{"formula": "A15 trichromium silicide", "case": "treated as non-magnetic", "xc": "r2SCAN", "ΔHf [eV atom⁻¹]": -0.15, "measured": "Cr3Si (Pm-3n): formation enthalpy = -30 kcal/mol (298 K)"}
{"formula": "YVO4", "sg": "I41/amd", "xc": "HSE06", "n-type Fermi surface complexity factor Nv*K* from HSE06": 1, "HSE06 electron effective mass along the lightest direction [mₑ]": 0.92, "HSE06 electron effective mass along the heaviest direction [mₑ]": 1.29, "smallest HSE06-calculated vertical energy difference between the electron band and the next band near the CB edge [eV]": 0.76, "assured Nv*K* for electrons (HSE06)": 1, "assured conduction-band density of states effective mass at the HSE06 level [mₑ]": 1.11}
{"formula": "monoclinic Na₃Zn₂SbO₆", "sg": "C2/m, monoclinic", "xc": "the study of doping limits (r2SCAN, against HSE06's band edges)", "n-type pinning energy below the CBM [eV]": 0.61, "E_pin(p-type) − E_VBM [eV]": 0.58}
{"formula": "monoclinic LaNb₃O₉", "sg": "C2/m, monoclinic", "xc": "r2SCAN", "magnetization M [Bohr magnetons per atom]": 0.00}
{"formula": "monoclinic Ba₂NdV₃O₁₁", "sg": "P2₁/c, monoclinic", "xc": "HSE06", "mean atomic volume [Å³ per atom]": 15.6}
{"formula": "Co4Ni", "sg": "I4/m", "case": "(231) surface", "xc": "r2SCAN", "surface energy γ [J/m2]": 2.56}
{"formula": "cubic ordered Mg₀.₂₅Cd₀.₇₅S", "sg": "P4̄3m, cubic", "case": "(110) face", "xc": "band alignment in G0W0 (on r2SCAN's bands)", "G₀W₀ ionization energy (IE) of the lowest-energy facet [eV]": 7.52, "G0W0 electron affinity [eV]": 4.40}
{"formula": "Ti8GaC4", "sg": "I4/m", "case": "interstitial N", "xc": "r2SCAN", "binding energy Eb of one inserted N atom [eV]": 3.21, "volume change on inserting one N atom [Å^3]": 1.5, "net spin moment change of the simulation cell after inserting one nitrogen atom [μB]": 0.00}
{"formula": "tetragonal potassium tetrafluorochlorate", "sg": "I4/mcm, tetragonal", "xc": "r2SCAN+rVV10", "magnetization M [Bohr magnetons per atom]": 0.00}
{"formula": "tetragonal NaInAl₂Te₄", "sg": "I422, tetragonal", "xc": "r2SCAN", "ε_elec from r2SCAN": 9.25}
{"formula": "orthorhombic CaPb₂₃O₂₄", "sg": "Amm2, orthorhombic", "xc": "HSE06+D3", "theoretical electronic band gap [eV]": 1.86}
{"formula": "zinc-blende cadmium telluride", "xc": "r2SCAN+rVV10", "shallow-donor binding energy in the hydrogenic effective-mass approximation [meV]": 11.7, "donor Bohr radius [Å]": 58.7, "total (electronic + ionic) dielectric constant ε0 for screening of a point charge": 10.5}
{"formula": "monoclinic Li₃La₂(BO₃)₃", "sg": "P2₁/c, monoclinic", "case": "(111̄) face", "xc": "r2SCAN", "surface energy γ [J/m2]": 0.83}
{"formula": "layered hexagonal MgMoN₂", "xc": "an optimally tuned hybrid (PBE-based)", "tuned amount of Fock exchange in the short range [%]": 7.7, "spread Ω of the Wannier function used in the optimal tuning [Å²]": 3.36}
{"formula": "defect chalcopyrite CdAl2S4", "sg": "I-4", "case": "neutral Al vacancy, Al-rich", "xc": "r2SCAN", "defect formation enthalpy ΔHf [eV]": 5.86}
{"formula": "AgCuZnSiTe4", "sg": "I-4", "xc": "r2SCAN", "mean atomic volume [Å³ per atom]": 28.2}
{"formula": "orthorhombic YIrAl", "sg": "Pnma, orthorhombic", "case": "(210) face", "xc": "r2SCAN", "work function [eV]": 3.70}
{"formula": "tetragonal CeRu₂Si₂", "sg": "I4/mmm, tetragonal", "xc": "r2SCAN", "ΔHf [eV atom⁻¹]": -0.94}
{"formula": "trigonal HfNb₃Al₂C₂", "sg": "P3m1, trigonal", "xc": "r2SCAN", "magnetization M [Bohr magnetons per atom]": 0.00}
{"formula": "orthorhombic CdPtRh₂O₆", "sg": "Cmmm, orthorhombic", "case": "point defect Va_Cd (q = 0)", "xc": "r2SCAN", "net moment change per monovacancy (ΔM_vac) [μB]": -3.37}
{"formula": "rhombohedral AgZnAl₂", "sg": "R3m, rhombohedral", "xc": "r2SCAN", "compression modulus [GPa]": 98}
{"formula": "trigonal K₂BaO₂", "sg": "P3̄m1, trigonal", "xc": "r2SCAN", "magnetization M [Bohr magnetons per atom]": 0.00}
{"formula": "Ba3La4O9", "sg": "R3", "xc": "r2SCAN", "compression modulus [GPa]": 94}
{"formula": "triclinic CuNbO₃F", "sg": "P1̄, triclinic", "xc": "r2SCAN+U", "modulus of rigidity (G) [GPa]": 45, "Young's modulus [GPa]": 117}